r²SCAN+rVV10 gives an N atom (in C8H25N4Sn; bonded to 2 C and Sn, and to Hf of the surface; one of 2 alike) of reacted Sn(NMe2)4 (turned into C8H25N4Sn (with H from the slab, on Hf and O)) on hydroxylated m-HfO2(-111) with terminal and bridging OH coverages of 2.3 and 2.3 nm⁻² (areal coverage of 0.76 per square nanometer) (remark: other products may be lower) an internuclear distance of the nitrogen-carbon bond of 1.48 Å, an internuclear distance of the nitrogen-tin bond of 2.24 Å, a r(N_ads–Hf_surf) of 2.41 Å and a height above the topmost non-hydrogen atom of the adsorbate-free surface of 0.9 Å.

r²SCAN+rVV10 predicts that an N atom (bonded to 2 C and Si, and to Al of the surface) of intact adsorbed SiH2(NMe2)2 on a-Al2O3 (7.2 OH/nm²) (areal coverage of 0.90 per square nanometer) (remark: one small patch, and a learned potential made the glass; the surface is metastable, as it has a lower form) has an internuclear distance of the nitrogen-carbon bond of 1.49 Å, an internuclear distance of the nitrogen-silicon bond of 1.81 Å, a r(N_ads–Al_surf) of 2.08 Å and a height above the topmost non-hydrogen atom of the adsorbate-free surface of 0.1 Å.